Computed values

DFT-r2SCAN run on amorphous InGaZnO4 of low density (5.53 g/cm³), nearest metal to an H on metal at an O vacancy holding one H (charge -1; with two electrons trapped on metals) (remark: such values missed their lab check; a learned potential made the glass; some sites may ionize in a larger cell; most sites include a lasting rearrangement of the glass; most sites are probably less stable than at charge +1) finished: magnitude of the ⁶⁷Zn quadrupole coupling constant C_Q, averaged over 5 sites where the metal is Zn = 22.2 MHz, lower end of the range of ⁶⁷Zn C_Q magnitudes across 5 sites occupied by zinc = 13.9 MHz, greatest magnitude of C_Q = e²qQ/h for ⁶⁷Zn among 5 sites where the species is Zn = 37.3 MHz, 1σ width of the distribution of zinc-67 quadrupolar coupling (C_Q) magnitudes over 5 Zn sites = 9.5 MHz
HSE06 on r²SCAN geometries run on amorphous oxide of In and Zn in the atomic ratio 1:3, nearest metal to an H on metal at an O vacancy holding one H (charge -1; with two electrons trapped on metals) (remark: such values missed their lab check; a learned potential made the glass; most sites may ionize in a larger cell; some sites include a lasting rearrangement of the glass; most sites are probably less stable than at charge +1) finished: magnitude of the ⁶⁷Zn quadrupole coupling constant C_Q, averaged over 8 sites where the metal is Zn = 23.1 MHz, lower end of the range of ⁶⁷Zn C_Q magnitudes across 8 sites occupied by zinc = 14.7 MHz, greatest magnitude of C_Q = e²qQ/h for ⁶⁷Zn among 8 sites where the species is Zn = 34.9 MHz, 1σ width of the distribution of zinc-67 quadrupolar coupling (C_Q) magnitudes over 8 Zn sites = 7.0 MHz
LAK on r²SCAN geometries run on a-InGaZnO (In:Ga:Zn = 1:1:2), metal atom (of those within 4 Å) whose 1s level changes most at interstitial H (charge +1) (remark: such values missed their lab check; a learned potential made the glass; some sites include a lasting rearrangement of the glass) finished: magnitude of the ⁶⁷Zn quadrupole coupling constant C_Q, averaged over 12 sites where the metal is Zn = 22.5 MHz, lower end of the range of ⁶⁷Zn C_Q magnitudes across 12 sites occupied by zinc = 13.0 MHz, greatest magnitude of C_Q = e²qQ/h for ⁶⁷Zn among 12 sites where the species is Zn = 50.8 MHz, 1σ width of the distribution of zinc-67 quadrupolar coupling (C_Q) magnitudes over 12 Zn sites = 10.5 MHz
LAK on r²SCAN geometries run on amorphous Ga-Zn oxide (Ga:Zn = 1:2), metal with a share of the trapped electrons at interstitial H (charge -1; with two electrons trapped on metals) (remark: such values missed their lab check; a learned potential made the glass; some sites may ionize in a larger cell; some sites include a lasting rearrangement of the glass; most sites are probably less stable than at charge +1) finished: magnitude of the ⁶⁷Zn quadrupole coupling constant C_Q, averaged over 9 sites where the metal is Zn = 25.1 MHz, lower end of the range of ⁶⁷Zn C_Q magnitudes across 9 sites occupied by zinc = 17.7 MHz, greatest magnitude of C_Q = e²qQ/h for ⁶⁷Zn among 9 sites where the species is Zn = 41.3 MHz, 1σ width of the distribution of zinc-67 quadrupolar coupling (C_Q) magnitudes over 9 Zn sites = 6.9 MHz, mean absolute ⁷¹Ga NQCC (C_Q) across 5 sites where that atom is Ga = 21.5 MHz, ⁷¹Ga QCC magnitude (C_Q), min. of 5 sites where the metal is Ga = 17.6 MHz